DFT-r2SCAN run on tetragonal AlCuOSe (P4/nmm) finished: bare Drude plasma energy = 1.97 eV, lowest of the three principal unscreened plasma energies = 0.99 eV, position of the lowest plasmon resonance = 12.46 eV, solar absorptance αs (opaque) = 65 %, visible transmittance T_vis at a film thickness of 10 nm = 39 %, bandwidth of hyperbolic dispersion = 0.11 eV